DFT results

## CSi5N8 (I-4)
revPBE results
calculated band gap: 2.3 eV

## Fe (I4/mmm), (100) in-plane biaxial strain of -2%
PBE results
cell parameter along the c axis: 3.607 Å
density: 8.923 g/cm³
mean nearest-neighbor separation: 2.370 Å
minimum first-shell distance around Fe: 2.370 Å
distance from Fe to its farthest first-shell neighbor: 2.477 Å
relative change in the (100) interplanar spacing: 0.513 %
measured: unstrained Fe (α, Im-3m): density = 7.87 g/cm³

## beta-FeSO4, uniaxial strain ∥ [001]: +1%
PBEsol results
net magnetic moment μ: 0.7 μB per atom

## VZr2S3Se3 (P3m1)
PBE+D3(BJ) results
density: 4.918 g/cm³
mean nearest-neighbor separation: 2.549 Å
unit-cell parameter a: 3.567 Å
cell parameter along the c axis: 17.36 Å
avg. NN distance at the Zr site (6 neighbors): 2.570 Å

## Mg2Zn5O7 (R3m), at 16 GPa
PBEsol results
volume per atom: 11 Å³/atom

## In5P2As3 (Imm2)
GFN1-xTB (tight binding) results
Debye temperature from elastic wave velocities: 205.5 K

## LiAgS2 (Pnnm)
PBE0 results
calculated smallest valence-to-conduction band gap at the same k-point: 2.239 eV

## YLuO3 (R32), (11-20) in-plane biaxial strain of -1%
PBE results
volume per atom: 14 Å³/atom

## Zn5S4Te (I-4m2), (001) in-plane biaxial strain of -4.5%
PBE results
calculated band gap: 0.7 eV

## Hg5Zn3S7Se (P3m1), (11-20) in-plane biaxial strain of -1%
Stillinger-Weber (force field) results
E_strained − E_unstrained: 1.718 meV per atom
avg. in-plane stress (+ = tension): -1.192 GPa

## PbS2 (I4/mcm), (100) in-plane biaxial strain of +0.5%
SCAN results
calculated smallest valence-to-conduction band gap at the same k-point: 1.030 eV

## Pt3Al (Pm-3m), -1.6% biaxial strain in the (001) plane
r2SCAN results
volume per atom: 15 Å³/atom

## HfZrGe2O8 (Cm)
PBEsol results
formation energy from the elements: -2.5 eV per atom

## Si5C4Ge (P3m1)
PET-OMAD-S (machine-learned potential) results
frequency of the lowest Γ-point optical mode (negative values denote imaginary frequencies): 22.29 1/cm

## OsSnSe (Pmn21)
vdW-DF-cx results
compression modulus: 129 GPa

## Sr7CaTi8O24 (Pm-3m), (111) in-plane biaxial strain of +0.5%
rigid-ion Morse (force field) results
volume per atom: 12 Å³/atom